Calculations on a free-standing (011) slab of polar orthorhombic (Pca21) HfO2 with 12 cation layers (polar axis c, 1×2 cell, with 1 × (O²⁻ added on the positive face and O²⁻ taken off on the negative face) per 74 Å² cell) with PBEsol on r2SCAN+rVV10 geometries (remark: not checked against measurements; the bare film is only metastable) yield an energy change from the bare film (per pair of charges put on the faces, negative if favorable) of -2.808 eV.
Calculations on a free-standing (001) film of 6 cation layers cut from tetragonal (P42/nmc) Hf0.5Zr0.5O2 (indexed on a 3.6 × 3.6 × 5.2 Å cell, Hf and Zr in alternate planes, with 2 HF taken up on each face per 26 Å² cell) with r2SCAN on r2SCAN+rVV10 geometries (remark: not checked against measurements; the bare film is only metastable; it may have no barrier to the lower form; only metastable) yield an energy change from the bare film (per HF taken up, negative if favorable) of -1.659 eV.
Calculations on a free-standing (001) film of 6 cation layers cut from polar orthorhombic (Pca21) ZrO2 (polar axis c, 1×2 cell, with 3 × (OH⁻ added on the positive face and H⁺ added on the negative face) per 53 Å² cell) with one-shot HSE06 on r2SCAN+rVV10 orbitals and geometries (remark: not checked against measurements; includes the effect of the field from its faces' net charge; rough, as the bare film leaves this phase) yield an energy change from the bare film (per pair of charges put on the faces, taking up H2O, negative if favorable) of -1.178 eV.